First-principles data

[r2SCAN] tetragonal Zr2Ni2GaBi (I-42d): electron mass (in the ab plane) = 0.59 m_e, electron mass (along c) = 0.94 m_e